Simulation summary

formula & symmetry & system & functional & remark & result \\
\hline
Al3Ru2 & I4/mmm & random substitution of aluminum by ruthenium, 3.0 per 100 lattice sites, or 5% of the Al sites, begun with parallel moments, atoms at rest, averaged over directions, two spin channels in parallel & LDA + Kubo-Greenwood on PBEsol geometries & over 15% unsure, as the sampled cells differ; spin mixing could raise it; relaxed without spin & ρ_res 117 μΩ cm; residual resistivity per unit defect concentration 39 μΩ cm per % of sites \\
Al & Fm-3m & random substitution of aluminum by argon, 5.8 per 100 lattice sites, atoms at rest, averaged over directions & LDA + Kubo-Greenwood on PBEsol geometries & the lattice partly rebuilt itself on relaxing; a cell changed shape, which a film might not allow & ρ_res 32.8 μΩ cm; residual resistivity per unit defect concentration 5.7 μΩ cm per % of sites \\
TaN & Fm-3m & randomly placed Cl atoms on N sites, 12.0 per 100 lattice sites, or 24% of the N sites, atoms at rest, averaged over directions & LDA + Kubo-Greenwood on PBEsol geometries & the perfect host distorts too; part may come from the host's own distortion; the lattice partly rebuilt itself on relaxing; a cell changed shape, which a film might not allow; not fully relaxed & ρ_res 250 μΩ cm; residual resistivity per unit defect concentration 21 μΩ cm per % of sites \\
W36Si54C10 in the amorphous state & - & melt-quenched, atoms at rest & r2SCAN + Kubo-Greenwood on PBEsol geometries & this method missed its lab check on glasses; glasses richer in Si come out far too low; a learned potential made the glass & residual dc resistivity 257 μΩ cm \\
AlNi & Pm-3m & random substitution of aluminum by titanium, 2.8 per 100 lattice sites, or 6% of the Al sites, atoms at rest, averaged over directions & LDA + Kubo-Greenwood on PBEsol geometries & - & ρ_res 21.0 μΩ cm; residual resistivity per unit defect concentration 7.4 μΩ cm per % of sites \\
NiSi & Pnma & randomly placed Zn atoms on Si sites, 6.2 per 100 lattice sites, or 12% of the Si sites, atoms at rest, averaged over directions & PBEsol + Kubo-Greenwood & a cell changed shape, which a film might not allow & ρ_res 20.6 μΩ cm; residual resistivity per unit defect concentration 3.3 μΩ cm per % of sites \\
Al2Cu & I4/mcm & randomly located fluorine interstitial defects (F_i), 2.9 per 100 lattice sites, atoms at rest, averaged over directions & LDA + Kubo-Greenwood on PBEsol geometries & not checked against measurements; over 15% unsure, as the sampled cells differ & ρ_res 11.1 μΩ cm; residual resistivity per unit defect concentration 3.9 μΩ cm per % of sites \\
Ru & P6_3/mmc & random substitution of ruthenium by platinum, 12.0 per 100 lattice sites, atoms at rest, averaged over directions & LDA + Kubo-Greenwood on PBEsol geometries & - & ρ_res 15.4 μΩ cm; residual resistivity per unit defect concentration 1.3 μΩ cm per % of sites \\
Ta2N & P-3m1 & random substitution of nitrogen by fluorine, 3.0 per 100 lattice sites, or 9% of the N sites, atoms at rest, averaged over directions & PBEsol + Kubo-Greenwood & many defects may have changed form on relaxing & ρ_res 64.9 μΩ cm; residual resistivity per unit defect concentration 21 μΩ cm per % of sites \\
AlRu & Pm-3m & random substitution of ruthenium by argon, 2.8 per 100 lattice sites, or 6% of the Ru sites, atoms at rest, averaged over directions & PBEsol + Kubo-Greenwood & - & ρ_res 44.0 μΩ cm; residual resistivity per unit defect concentration 16 μΩ cm per % of sites \\
W & Im-3m & random substitution of tungsten by zinc, 3.0 per 100 lattice sites, atoms at rest, averaged over directions & PBEsol + Kubo-Greenwood & spin-orbit coupling, which is left out, would probably raise it & ρ_res 24.3 μΩ cm; residual resistivity per unit defect concentration 8.1 μΩ cm per % of sites \\
ZrSi2 & Cmcm & random substitution of silicon by chlorine, 5.9 per 100 lattice sites, or 9% of the Si sites, atoms at rest, averaged over directions & LDA + Kubo-Greenwood on PBEsol geometries & - & ρ_res 141 μΩ cm; residual resistivity per unit defect concentration 24 μΩ cm per % of sites \\
Ir & Fm-3m & random substitution of iridium by silver, 12.0 per 100 lattice sites, atoms at rest, averaged over directions & PBEsol + Kubo-Greenwood & - & ρ_res 37.2 μΩ cm; residual resistivity per unit defect concentration 3.1 μΩ cm per % of sites \\
ScAl3 & Pm-3m & random substitution of aluminum by tungsten, 12.0 per 100 lattice sites, or 16% of the Al sites, atoms at rest, averaged over directions & r2SCAN + Kubo-Greenwood on PBEsol geometries & - & ρ_res 167 μΩ cm; residual resistivity per unit defect concentration 14 μΩ cm per % of sites \\
amorphous Ru60Mo15N25 & - & melt-quenched, atoms at rest & r2SCAN + Kubo-Greenwood on PBEsol geometries & this method missed its lab check on glasses; a learned potential made the glass & residual dc resistivity 136 μΩ cm \\
Ru36Al24O40 in the amorphous state & - & melt-quenched, atoms at rest & LDA + Kubo-Greenwood on PBEsol geometries & the same calculation in r2SCAN missed its lab check on glasses; the true value may be far higher, owing to localization; its elements have begun to separate, so it may depend on the cell's size; a learned potential made the glass & residual dc resistivity 429 μΩ cm \\
CoSi2 & Fm-3m & random substitution of cobalt by iridium, 12.1 per 100 lattice sites, or 36% of the Co sites, atoms at rest, averaged over directions & LDA + Kubo-Greenwood on PBEsol geometries & a cell changed shape, which a film might not allow & ρ_res 44.4 μΩ cm; residual resistivity per unit defect concentration 3.7 μΩ cm per % of sites \\
Cu & Fm-3m & randomly placed I atoms on Cu sites, 2.9 per 100 lattice sites, atoms at rest, averaged over directions & r2SCAN + Kubo-Greenwood on PBEsol geometries & - & ρ_res 22.0 μΩ cm; residual resistivity per unit defect concentration 7.6 μΩ cm per % of sites \\
Ni2Si & Pnma & randomly distributed Si vacancies, 12.0 per 100 lattice sites, or 36% of the Si sites, begun with parallel moments, atoms at rest, averaged over directions, two spin channels in parallel & r2SCAN + Kubo-Greenwood on PBEsol geometries & spin mixing could raise it; the lattice partly rebuilt itself on relaxing; not fully relaxed; this functional tends to overestimate metals' moments & ρ_res 106 μΩ cm; residual resistivity per unit defect concentration 8.8 μΩ cm per % of sites \\
LaAl2 & Fd-3m & random substitution of lanthanum by aluminum, 5.9 per 100 lattice sites, or 18% of the La sites, atoms at rest, averaged over directions & r2SCAN + Kubo-Greenwood on PBEsol geometries & - & ρ_res 93.8 μΩ cm; residual resistivity per unit defect concentration 16 μΩ cm per % of sites \\
Al3Ni2 & P-3m1 & random substitution of nickel by carbon, 6.0 per 100 lattice sites, or 15% of the Ni sites, atoms at rest, averaged over directions & r2SCAN + Kubo-Greenwood on PBEsol geometries & many defects may have changed form on relaxing; a cell changed shape, which a film might not allow & ρ_res 122 μΩ cm; residual resistivity per unit defect concentration 20 μΩ cm per % of sites \\
amorphous W54B36N10 & - & melt-quenched, atoms at rest & r2SCAN + Kubo-Greenwood on PBEsol geometries & this method missed its lab check on glasses; some light atoms bonded to each other; a learned potential made the glass & residual dc resistivity 178 μΩ cm \\
Ta & Im-3m & random substitution of tantalum by molybdenum, 12.0 per 100 lattice sites, atoms at rest, averaged over directions & r2SCAN + Kubo-Greenwood on PBEsol geometries & spin-orbit coupling, which is left out, would probably raise it & ρ_res 7.3 μΩ cm; residual resistivity per unit defect concentration 0.61 μΩ cm per % of sites \\
Mo & Im-3m & random substitution of molybdenum by nickel, 12.0 per 100 lattice sites, atoms at rest, averaged over directions & PBEsol + Kubo-Greenwood & - & ρ_res 53.3 μΩ cm; residual resistivity per unit defect concentration 4.4 μΩ cm per % of sites \\